the aqueous cleavage of the Si-F bond of Si(OSiH3)3-F (a cluster model of fluorinated SiO2) by water (helped by NH4⁺), 3 further explicit waters, etchant at 1 mol/L, associative path | r2SCAN-D4/SMD//B3LYP-D4 (remark: this method missed its lab check) | relative Gibbs energy of the pre-reactive complex (25 °C, separated reactants as zero) 34.8 kJ mol⁻¹ | ΔG_TS1 relative to the sum of the isolated reactants (Si–O bond making, T = 25 °C) 56.5 kJ mol⁻¹ | ΔG for forming the first intermediate, an adduct, from the separate reactants at 25 °C 42.4 kJ mol⁻¹ | Gibbs free energy of the second intermediate (adduct) relative to the separated reactants at 25 °C 57.9 kJ mol⁻¹ | relative Gibbs energy of TS3 (Si-F scission, 25 °C, separated reactants = 0) 73.9 kJ mol⁻¹ | ΔG(separated reactants → product complex) at 25 °C 36.3 kJ mol⁻¹